DFT results

According to r2SCAN on r2SCAN+rVV10 geometries, a free-standing (101) slab of tetragonal (P42/nmc) HfO2 with 5 cation layers (indexed on a 3.6 × 3.6 × 5.2 Å cell, with 2 × (O replaced by 2 F) on each face per 45 Å² cell) (remark: not checked against measurements; it may have no barrier to the lower form; only metastable) has a surface energy σ (mean of both faces, relative to the crystal and free HF and H2O at 0 K) of -0.3 J/m^2, a formation energy relative to bulk monoclinic P21/c and gas-phase HF and H2O at 0 K of 59.6 meV per cation, an E_sub per substitution of 2 F for one O on the pristine slab, using HF and producing H2O (negative when energetically favoured) of -2.275 eV and a magnitude of the vacuum-level offset between the two faces of 0.02 eV.
According to r2SCAN, w-AlN with 6.25% Zr and 2.08% compensating vacancies on the cation sublattice ((0001) film at 0% biaxial strain, one quasi-random Al44Zr3N48 cell) (remark: not checked against measurements) has a unit-cell dimension a of 3.153 angstrom and a cell length c of 4.965 angstrom.
According to ωB97M-V//ωB97X-D3(BJ), the reaction TaO2F(g) → TaOF(g) + O(g) (remark: not checked against measurements; spin-contaminated) has a BDE(0 K) of 6.66 eV.
According to harmonic transition-state theory on r2SCAN+rVV10//rev-vdW-DF2, the surface reaction CCH2CH2CCCH2CHC* + O* ⟶ CCH2CH2CCCHCHC* + OH* on the Ir(111) slab (remark: the same calculation in rev-vdW-DF2 missed its lab check on barriers; a much lower path may exist) has a log10 of the forward rate coefficient in s⁻¹ per surface site at 200 °C, for unit coverages of the reactants of -2.5, a log10 of the forward rate coefficient in s⁻¹ per surface site at 300 °C, for unit coverages of the reactants of 0.3, a log10 of the forward rate coefficient in s⁻¹ per surface site at 400 °C, for unit coverages of the reactants of 2.3 and a log10 of the reverse rate coefficient in s⁻¹ per surface site at 300 °C, for unit coverages of the reacting species of 2.9.